We ran r2SCAN on Cr2Ge2STe3 (space group R3m, #160) and found that its heat of formation is -0.2 eV per atom.

When LaPd2Ga (space group R-3m, #166) is calculated with r2SCAN, the heat of formation is -0.9 eV per atom.

We ran HSE06 on Hf2NbC3 (space group P-3m1) and found that its heat of formation is -1.0 eV per atom.

When Ti5Mo3 (space group P4/mmm, #123) is calculated with r2SCAN, the heat of formation is 0.0 eV per atom.

We ran rVV10 on Sn3S4Se2 (space group C2/m, #12) and found that its heat of formation is -0.4 eV per atom.

We ran PBEsol on yttrium fluoroselenide (space group P63/mmc, #194) and found that its heat of formation is -2.9 eV per atom.

When In6GaAlP8 (space group R3m, #160) is calculated with r2SCAN, the heat of formation is -0.4 eV per atom.

We ran vdW-DF-C09 on BaIr2Pd (space group R3m, #160) (remark: doubtful: it includes the strain energy of another functional's geometry) and found that its heat of formation is -0.1 eV per atom.